Calculated properties

[SG4] tetragonal FrLiZnPo2 (100) surface in I-4m2, 6.8 Å slab: computed Eg^dir = 0.798 eV
[AM05] trigonal PdTe2 in P-3m1, Al at the Pd position, sublattice concentration 1/9: density of states N(E) averaged over approximately EF ± 0.4 eV = 0.475 states/eV per atom
[HSEsol] SrIn5 in P6/mmm, (10-10) surface, 4.5 Å film (remark: doubtful: it includes the strain energy of another functional's geometry): surface formation energy = 0.67 J/m2
[DFT-PBEsol] orthorhombic URuB4 in Cmmm, neutral U vacancy, 24-atom supercell: average outward displacement of the defect's nearest neighbors = -0.018 angstrom, largest atomic shift in the host crystal = 0.116 angstrom